Computed values

Compound  Case  Functional  Remark  Result
Ge substituting for one Ti atom 1.3 Å beneath the Si-terminated (021) surface of C49-TiSi2  lattice parameters a < c < b, relaxed Ge sits off-site  rev-vdW-DF2  the real surface would probably be partly covered by its own adatoms; a host atom moved far off its site  Δz of Ge from the topmost clean-surface atoms (positive outward) -0.16 angstrom; off-center displacement of Ge 1.78 angstrom; shortest Ge–Si distance 2.52 angstrom; shortest Ge–Ti distance 2.83 angstrom; q_Bader(Ge) -0.07 e; maximum host-atom displacement 1.47 angstrom
single germanium solute atom on a substitutional site 4.5 Å below the (0001) surface of titanium  -  rev-vdW-DF2  magnetic, but relaxed without spin  Δz of Ge from the topmost clean-surface atoms (positive outward) -4.51 angstrom; off-center displacement of Ge 0.02 angstrom; shortest Ge–Ti distance 2.79 angstrom; q_Bader(Ge) -1.67 e; maximum host-atom displacement 0.22 angstrom